DFT results

r²SCAN predicts that PdBaGe [P2₁3, #198] has a volume of 26.3 Å³/atom.
r²SCAN predicts that the (100) Pt₄ThK surface [F4̄3m, #216] has a work function of 2.53 eV.